formula  method  remark  n at 1550 nm
As18Sb31Se10S41 glass  r2SCAN with HSE06's shift  a learned potential made the glass  3.018